binary-encounter-Bethe (BEB) theory on Hartree-Fock orbitals with an ωB97M-V threshold run on gaseous SiMeF3, name: trifluoro(methyl)silane (remark: not checked against measurements) finished: peak electron-impact TICS = 7.43 Å², electron kinetic energy at the ionisation cross-section peak (E_peak) = 103 eV
binary-encounter-Bethe (BEB) theory on Hartree-Fock orbitals with an ωB97M-V threshold run on gaseous ZrH2Cl, name: chlorodihydridozirconium (remark: not checked against measurements; Hartree-Fock's electronic state may differ from DFT's; a structure keeps a stray imaginary mode) finished: peak electron-impact TICS = 8.87 Å², electron kinetic energy at the ionisation cross-section peak (E_peak) = 64 eV
binary-encounter-Bethe (BEB) theory on Hartree-Fock orbitals with an ωB97M-V threshold run on gaseous Fe(allyl), name: (allyl)iron (remark: not checked against measurements; Hartree-Fock's electronic state may differ from DFT's; a ground state's spin is unsure) finished: peak electron-impact TICS = 11.1 Å², electron kinetic energy at the ionisation cross-section peak (E_peak) = 69 eV
binary-encounter-Bethe (BEB) theory on Hartree-Fock orbitals with an ωB97M-V threshold run on gaseous Ga(NMe2)2, name: bis(dimethylamido)gallium (remark: not checked against measurements) finished: peak electron-impact TICS = 18.5 Å², electron kinetic energy at the ionisation cross-section peak (E_peak) = 76 eV
binary-encounter-Bethe (BEB) theory on Hartree-Fock orbitals with an ωB97M-V threshold run on gaseous AlH2(OMe), name: dihydrido(methoxo)aluminium (remark: not checked against measurements) finished: peak electron-impact TICS = 7.94 Å², electron kinetic energy at the ionisation cross-section peak (E_peak) = 73 eV
binary-encounter-Bethe (BEB) theory on Hartree-Fock orbitals with an ωB97M-V threshold run on gaseous ZrCl2(OMe), name: dichloro(methoxo)zirconium (remark: not checked against measurements; Hartree-Fock's electronic state may differ from DFT's) finished: peak electron-impact TICS = 14.5 Å², electron kinetic energy at the ionisation cross-section peak (E_peak) = 74 eV
binary-encounter-Bethe (BEB) theory on Hartree-Fock orbitals with an ωB97M-V threshold run on gaseous SiMe(SH), name: methyl(sulfanyl)silicon (remark: not checked against measurements) finished: peak electron-impact TICS = 10.7 Å², electron kinetic energy at the ionisation cross-section peak (E_peak) = 61 eV
binary-encounter-Bethe (BEB) theory on Hartree-Fock orbitals with an ωB97M-V threshold run on gaseous Ti(OMe)4(OH2), name: aquatetramethoxotitanium (remark: not checked against measurements; Hartree-Fock's electronic state may differ from DFT's) finished: peak electron-impact TICS = 22.3 Å², electron kinetic energy at the ionisation cross-section peak (E_peak) = 88 eV
binary-encounter-Bethe (BEB) theory on Hartree-Fock orbitals with an ωB97M-V threshold run on gaseous ZnHPh, name: hydrido(phenyl)zinc (remark: not checked against measurements) finished: peak electron-impact TICS = 15.7 Å², electron kinetic energy at the ionisation cross-section peak (E_peak) = 74 eV
binary-encounter-Bethe (BEB) theory on Hartree-Fock orbitals with an ωB97M-V threshold run on gaseous Ru(CO)(CNMe), name: carbonyl(methyl isocyanide)ruthenium (remark: not checked against measurements; Hartree-Fock's electronic state may differ from DFT's; a ground state's spin is unsure) finished: peak electron-impact TICS = 16.1 Å², electron kinetic energy at the ionisation cross-section peak (E_peak) = 77 eV
binary-encounter-Bethe (BEB) theory on Hartree-Fock orbitals with an ωB97M-V threshold run on gaseous GeMe2I, name: iododimethylgermanium (remark: not checked against measurements) finished: peak electron-impact TICS = 14.8 Å², electron kinetic energy at the ionisation cross-section peak (E_peak) = 60 eV
binary-encounter-Bethe (BEB) theory on Hartree-Fock orbitals with an ωB97M-V threshold run on gaseous WF3Cl3, name: trichlorotrifluorotungsten (remark: not checked against measurements; Hartree-Fock's electronic state may differ from DFT's) finished: peak electron-impact TICS = 14.1 Å², electron kinetic energy at the ionisation cross-section peak (E_peak) = 90 eV